First-principles data

Compound & Space group & System & Method & Remark & Result \\
\hline
gaseous BCl2(NHtBu) & - & name: (tert-butylamino)dichloroborane & ωB97X-D3(BJ) & - & zero-point energy 4.012 eV \\
Si dangling bond back-bonded to two Si and one O near the interface of the HfO$_2$/SiO$_2$/Si(001) stack & - & 0.6 Å into the Si from interface 1, the upper (001) face of Si against SiO2, total charge 0, reaction: Si-H → bare Si + H on a nearby anion & HISS & one path at one site in one model; the products have a lower arrangement; the same calculation in HSE06 missed its lab check & activation energy of the reverse reaction 0.10 eV; reaction energy, ΔE 3.42 eV \\
the aqueous equilibrium [In(C2O4)(H2O)4]⁺ + C2O4²⁻ ⇌ [In(C2O4)2(H2O)2]⁻ + 2 H2O & - & ligand, in any protonation state: oxalate & r²SCAN-D4/SMD//B3LYP-D4 with 12 explicit outer waters & the same calculation in ωB97M-V/SMD missed its lab check; the method's mean absolute error on like measurements is 1.9 log units & log₁₀ K$_{bind}$ (25 °C) 2.5 \\
gas-phase reaction Ir(hfac)(CO)2 + NH3 → Ir(NH2)(CO)2 + Hhfac & - & hfac: hexafluoroacetylacetonato & ωB97M-V//PBE0-D3(BJ) & not checked against measurements & ΔH(298 K) of reaction 141.1 kJ mol⁻¹; Gibbs free energy of reaction at 298 K and 1 bar 126 kJ mol⁻¹; Gibbs free energy of reaction at 500 K and 1 bar 114 kJ mol⁻¹; Gibbs free energy of reaction at 700 K and 1 bar 102 kJ mol⁻¹ \\
the reaction AlCl4* → AlCl3* + Cl* on Al-terminated Al3Ta(110) & - & - & harmonic transition-state theory on r²SCAN+rVV10//rev-vdW-DF2 & the same calculation in rev-vdW-DF2 missed its lab check on barriers & log10 of the forward rate constant in s⁻¹ at 200 °C 11.8; log10 of the forward rate constant in s⁻¹ at 300 °C 11.9; log10 of the forward rate constant in s⁻¹ at 400 °C 12.0; log10 of the backward rate constant in site⁻¹ s⁻¹ at 300 °C and unit coverages 9.8 \\
one Mg atom on free-standing graphene with a divacancy whose 4 rim atoms each carry one H & - & where it lands & r²SCAN+rVV10 & - & Q$_B$(Mg) 0.08 e; Hirshfeld spin moment of Mg 0.00 μB; net spin magnetization 0 μB; d$_{min}$(Mg–C) 3.74 Å \\
Fd-3m Si_(1−x)B_x with x = 1.85% (9.2×10²⁰ substitutional B atoms per cm³) & - & periodic dopants in the neutral charge state, lattice vectors of the r2SCAN-relaxed undoped host & DFT-r2SCAN & not checked against measurements & theoretical band gap change due to dopant-induced lattice strain alone -0.027 eV \\
NiCp2 adsorbed on hydroxylated monoclinic HfO2(-111), with 2.3 terminal OH and 2.3 bridging OH per nm² & - & not dissociated, surface concentration 0.76E14 cm-2 & r²SCAN+rVV10 & - & closest bonding distance of adsorbate C to surface Hf 2.79 Å; largest Ni-C bond length change, adsorbed minus free molecule 0.025 Å; largest change in C-C bond length on adsorption 0.014 Å \\
Cl atom loss from gaseous BHCl$_2$ to form BHCl & - & - & r²SCAN-D4//ωB97X-D3(BJ) & not checked against measurements & 0 K bond dissociation energy 5.10 eV \\
reaction Co(CO)3(NO)(g) + SiHCl3(g) + 7/2 H2(g) → CoSi(s) + 3 CO(g) + 3 HCl(g) + NH3(g) + H2O(g) & - & - & ωB97M-V with measured sublimation enthalpies and rev-vdW-DF2's formation energy of the solid & this method missed its lab check & enthalpy change of the reaction at 298 K -2.44 eV \\
rutile TiO$_2$ with 2 Ti replaced by Al and 2 interstitial lithium in a supercell of 8 formula units & - & space group C2, lowest-energy configuration sampled, fully relaxed at zero pressure, a ≤ b in the parent rutile frame & DFT-PBEsol & not checked against measurements; undoped rutile TiO2 comes out much too soft; includes local shifts around the defects & average polar shift of Ti in the a direction 0.000 Å; average polar displacement of Ti along b 0.000 Å; mean polar off-centring of titanium along the c axis 0.020 Å; ionic polarization calculated from formal charges 0.4 μC cm⁻² \\
SrTiO$_3$ (amorphous) & - & reaction Ti-O + H2O → Ti-OH + H-O of one molecule with one Ti-O bond, for cleavage of one typical 1.78 Å bond between the Ti under attack (bound to 4 O) and the departing O (bound to 1 Ti and 3 Sr, at 99°, 108° and 133° to that bond) & rev-vdW-DF2 on r²SCAN+rVV10 geometries & not checked against measurements; a learned potential made the glass; other bonds change too; the search is unsure in glasses with a metal & energy of the molecular precursor state relative to the gas-phase molecule plus the empty glass -0.51 eV \\
Si–O bond cleavage in Si(OSiH$_3$)(OH)$_2$-OSiH$_3$ (a cluster model of SiO$_2$) by H$_2$O$_2$ in aqueous solution with the reagent's O–O bond left intact & - & associative pathway, 3 additional explicit waters, etchant concentration 1 mol/L & LC-ωPBE-D3(BJ)/SMD//B3LYP-D4 & this method missed its lab check & relative Gibbs energy of the post-reaction complex (25 °C, separated reactants as zero) 53.3 kJ mol⁻¹ \\
P21/c Hf$_{0.5}$Zr$_{0.5}$O$_2$ with 3.12% of the cations replaced by Mg, charge-balanced by O vacancies at 1.56% site concentration & - & on a (111) polar-phase template at +1% epitaxial strain, in its own energetically favored orientation, one Zr$_{16}$Hf$_{15}$MgO$_{63}$ quasirandom configuration & r²SCAN+rVV10 & - & average transverse effective charge Z*$_T$ of Mg 2.28 e; average transverse effective charge Z*$_T$ of Hf 5.17 e; average transverse effective charge Z*$_T$ of Zr 5.25 e; average transverse effective charge Z*$_T$ of O -2.60 e \\
Al(CH$_3$)$_3$_ads on molybdenum (111) & - & - & r²SCAN+rVV10//rev-vdW-DF2 & the same calculation in rev-vdW-DF2 missed its lab check on binding energies; some starts fell apart, so it may be short-lived & Gibbs free energy change on adsorption (harmonic) at 200 °C and 10 Pa -2.14 eV; Gibbs free energy change on adsorption (harmonic) at 300 °C and 10 Pa -1.83 eV; Gibbs free energy change on adsorption (harmonic) at 400 °C and 10 Pa -1.53 eV \\
the gas-phase dissociation PCl2Br → PCl2 + Br & - & - & r²SCAN-D4//ωB97X-D3(BJ) & not checked against measurements & 0 K bond dissociation energy 2.62 eV \\
amorphous InGaZnO$_4$ quenched at 3 K/ps & - & O atom (bonded to 1 In, 1 Ga and 1 Zn; 2.87 Å from the defect) at an O vacancy (charge 0; the missing O was bonded to 2 In and 1 Zn; nearest metals Zn at 1.6 Å, In at 1.9 Å, In at 1.9 Å, Ga at 3.3 Å and Zn at 3.6 Å) & DFT-r2SCAN & such values missed their lab check; a learned potential made the glass & C_Q(¹⁷O) 4.38 MHz; EFG asymmetry parameter η 0.77 \\
α-aluminum(III) oxide & R$\bar{3}$c & hydrogen interstitial adjacent to the hydrogen interstitial, charge +1, spin 1/2, about C1 symmetry, nucleus: Al with 6 O at 1.90 to 1.93 Å and 1 H at 1.98 Å, 1.98 Å from the atom with the most spin & DFT-HSE06 & this charge is never the stable one; the isotropic part lacks core polarization & isotropic ²⁷Al HFCC -22.0 MHz; ²⁷Al dipolar hyperfine coupling b (A$_∥$ = a$_{iso}$ + 2b) 1.22 MHz \\
the aqueous cleavage of the Si-O bond of Si(OSiH3)2Cl-OSiH3 (a cluster model of SiO2) by HF & - & 3 further explicit waters, etchant at 1 mol/L, associative path & r²SCAN-D4/SMD//B3LYP-D4 & this method missed its lab check; a structure keeps a stray imaginary mode & Gibbs free energy of the second intermediate (adduct) relative to the separated reactants at 25 °C 39.2 kJ mol⁻¹ \\
gaseous tris(N,N'-diisopropylformamidinato)yttrium (Y(iPr-fmd)3) & - & Y atom (bonded to 6 N and 3 C), molecule in vacuo & r²SCAN on r²SCAN+rVV10 geometries & - & Y Bader charge (ground state) 2.23 e; Bader atomic charge q(Y) in the core-hole final state, hole charge counted 2.47 e \\
aniline adsorbed on bare β-Si3N4(0001) & - & coverage 0.67 per nm², intact & RPA@PBEsol//r²SCAN+rVV10 & not checked against measurements; the surface is metastable, as it has a lower form & E$_{ad}$ (negative values indicate attraction to the surface) -4.18 eV \\
lone manganese atom on a free-standing one-layer 1H-NbS$_2$ membrane with one vacant S column (two S atoms missing) & - & - & r²SCAN+rVV10 on rev-vdW-DF2 geometries & not checked against measurements; assumes that the spin changes freely; noisy, as this method makes the sheet falsely magnetic & through-plane migration barrier across the sheet from the landing site 2.65 eV \\
gas-phase dissociation MoCl3(PMe3) → MoCl3 + PMe3 & - & - & PBE0-D3(BJ)//ωB97X-D3(BJ) & not checked against measurements; a ground state's spin is unsure & 0 K bond dissociation energy 1.56 eV \\
clean W(110) & - & C atom (in C5MoO5; bonded to O and Mo, and to 3 W of the surface; C-O 1.39 Å, C-Mo 2.22 Å, C-surface W 2.12 to 2.23 Å) of the adsorbed product of the step Mo(CO)6 → Mo(CO)5* + CO*, at a coverage of 0.88/nm² & r²SCAN+rVV10 & the product may have lower forms & vertical offset Δz from the highest non-H atom of the pre-adsorption surface 1.3 Å \\